With DFT (PBEsol), we obtain for half-Heusler LiAlSn a wavenumber of the lowest-lying optical phonon at the Brillouin zone centre (negative if imaginary) of 260.3 1/cm.
Calculations on In₄NP₃ (R3m) (+3% (0001) biaxial strain) with hybrid DFT (HSE06) (remark: doubtful: the average over energy may be far from the value at the Fermi level itself, and can even change the other way) yield a N(E) within ~0.2 eV of E_F of 0.030 states/eV per atom.